Within r2SCAN+D3(BJ)-ATM, the (100) orthorhombic Li₂VAlO₄ surface (Pmmn) (4.0-Å-thick slab) is found to have a largest spin moment on one atom of 1.445 μB. Neutral Mn_{Li} in rhombohedral Li₂MgMn₃O₈ (R3̄m) (28-atom supercell) was studied in PBE (remark: doubtful), where its largest spin moment on one atom equals 3.619 μB. Neutral Zr_{Pb} in orthorhombic PZT 50/50 (Pmm2) (30-atom supercell) was studied in r²SCAN, where its largest spin moment on one atom equals 0.381 μB. Within PBEsol, a sheet of CrBr2 (C2/m) (4 layers) (remark: not the ground state) is found to have a largest spin moment on one atom of 3.430 μB. trigonal LiCrPBr (P3m1) was studied in HSEsol, where its largest spin moment on one atom equals 3.202 μB. the (100) rutile vanadium dioxide surface (11.3-Å-thick slab) was studied in HSEsol, where its largest spin moment on one atom equals 1.065 μB. Within PBEsol, In_{Sn} (site 1 of 2) in rhombohedral CdZnSn₂O₆ (R3) (1 out of 8) is found to have a largest spin moment on one atom of 0.072 μB. Si12ON15 (P1) was studied in PBE+D3, where its largest spin moment on one atom equals 0.732 μB.